DFT results

| formula | symmetry | case | method | result |
|---|---|---|---|---|
| CdSn | Pm-3m | - | HSE06 | density of states within about 0.2 eV of the Fermi level 0.411 states/eV per atom; mean Fermi velocity 14.46 10⁵ m/s |
| AlAs5BGa3 | Imm2 | - | PBEsol | bulk modulus 79 GPa |
| Al2AsSb | P4/mmm | uniaxial strain ∥ [110]: +2.4%, transverse dimensions constant | TM | density of states within about 0.2 eV of the Fermi level 0.508 states/eV per atom; mean Fermi velocity 6.119 10⁵ m/s; uniaxial stress, positive in tension 3.506 GPa |
| Ca3GeN3 | R-3 | - | PET-MAD-S 1.6 (machine-learned potential) | elastic constant C44 59.61 GPa; Poisson's ratio (Hill average) 0.216; longitudinal speed of sound in a polycrystal 6.838 km/s; transverse speed of sound in a polycrystal 4.117 km/s; elastic Debye temperature 537.3 K |